DFT results

BBa<sub>3</sub>N<sub>3</sub> (P4/mmm) by DFT (r2SCAN) => density 5.23 g cm⁻³, cohesive energy per atom 4.81 eV/atom
GeMgYb (Pnma) by DFT (r2SCAN) => density 6.70 g cm⁻³, formation energy with respect to competing phases 10 meV/atom, cohesive energy per atom 3.20 eV/atom, electronic DOS g(E<sub>F</sub>) 0.69 per eV per atom
F<sub>6</sub>SnTl<sub>2</sub> (Fm-3m) by DFT (r2SCAN) => density 6.52 g cm⁻³, formation energy with respect to competing phases 32 meV/atom, cohesive energy per atom 3.84 eV/atom
AgGdSn<sub>2</sub> (P4/mmm) by DFT (r2SCAN) => density 8.79 g cm⁻³, formation energy with respect to competing phases 50 meV/atom, cohesive energy per atom 3.78 eV/atom, electronic DOS g(E<sub>F</sub>) 0.39 per eV per atom
CuF<sub>6</sub>Sc (P2<sub>1</sub>/c) by DFT-PBE => density 3.11 g cm⁻³, formation energy with respect to competing phases 27 meV/atom, cohesive energy per atom 4.44 eV/atom
Ca<sub>2</sub>N<sub>3</sub>P (Cmce) by DFT (r2SCAN) => density 3.38 g cm⁻³, formation energy with respect to competing phases -228 meV/atom, cohesive energy per atom 4.98 eV/atom
Cl<sub>3</sub>NbSe (P2/c) by r2SCAN+rVV10 => density 3.73 g cm⁻³, formation energy with respect to competing phases -6 meV/atom, cohesive energy per atom 4.08 eV/atom
yttrium disulfide (YS<sub>2</sub>) (P2<sub>1</sub>/c) by DFT (r2SCAN) => density 4.19 g cm⁻³, formation energy with respect to competing phases 17 meV/atom, cohesive energy per atom 5.33 eV/atom; vs expt.: YS2 (phase not stated): density = 4.35 g/cm³ (x-ray)